CuBiOTe in P4/nmm, +1% biaxial strain in the (100) plane by PET-OMat-S (machine-learned potential) → volume 20.2 Å³ per atom
AgLiZnS2 in I-4m2, on the lattice of KLiZnS2 by DFT-PBEsol → mean distance to the nearest neighbour 2.598 Å, mean distance from the Ag site to its 8 nearest neighbours 3.323 Å